Computed values

Calculations on Ca₆Y₂NiPt (space group Amm2, orthorhombic) with DFT-r2SCAN yield a net moment of 0.00 μB/atom.
Calculations on CsGaGe5AsTe (space group Amm2) with DFT-r2SCAN yield a net moment of 0.00 μB/atom.
Calculations on Ag₃O (space group P-31m, trigonal) with r2SCAN+rVV10 yield a net moment of 0.00 μB/atom.
With r2SCAN+rVV10, we obtain for SrCd₂Al₂ (space group I4/mmm, tetragonal) a net moment of 0.00 μB/atom.
With r2SCAN+rVV10, we obtain for Pb(N₃)Cl (space group P2₁/m, monoclinic) a net moment of 0.00 μB/atom.
With DFT-r2SCAN, we obtain for chalcopyrite CuGaTe₂ a net moment of 0.00 μB/atom.
With DFT-r2SCAN, we obtain for Na₈Te₃F₂ (space group I-4m2, tetragonal) a net moment of 0.00 μB/atom.
With DFT-r2SCAN, we obtain for MgC₄O₄ (space group C2/m, monoclinic) a net moment of 0.00 μB/atom.
With DFT-PBEsol, we obtain for PdTe₂ (space group Pa-3, cubic) a net moment of 0.00 μB/atom.
Calculations on TaReO₆ (space group P1, triclinic) with DFT-r2SCAN yield a net moment of 0.00 μB/atom.
Calculations on ordered CuIn₀.₅Al₀.₅Te₂ (space group I-4, tetragonal) with DFT-HSE06 yield a net moment of 0.00 μB/atom.
With DFT-r2SCAN, we obtain for ordered Ba₀.₂₅Sr₀.₇₅TiO₃ (space group P4/mmm, tetragonal) a net moment of 0.00 μB/atom.